Computed values

Task: estimate the HSE06, as a correction to r2SCAN+rVV10 result for the (010) surface of CsTbCdTe3 in Cmcm (remark: 4f levels left out).
Answer: HSE06 ionisation potential (IP) 3.05 eV and depth of the HSE06 conduction band edge below the vacuum level at the most stable surface 1.02 eV

Q: What does r2SCAN+rVV10 give for the Sc4CSb2 (001) surface in I4/mmm, tetragonal?
A: The E_vac − EF is 3.0 eV.

Task: estimate the HSE06 result for Cu4SiP8 in I41/a.
Answer: calculated smallest valence-to-conduction band separation at the same k-point 2.05 eV

When Zr3Si (P42/n) is measured, the formation enthalpy is -52 kcal/mol (single crystal, 298.15 K).
Q: What does PBEsol give for Zr3Si in P4_2/n, tetragonal (compare: mixture)?
A: The PBEsol equilibrium volume is 19.97 Å³ per atom and the PBEsol formation energy is -0.614 eV atom⁻¹.